Formula & Space group & System & Theory & Cell volume per atom [A^3/atom] \\
\hline
rhombohedral ordered Sn$_{0.1}$Si$_{0.4}$Ge$_{0.5}$ & R3m & biaxial ε$_∥$ = -3%, (0001) plane & MACE-MPA-0 (machine-learned potential) & 22 \\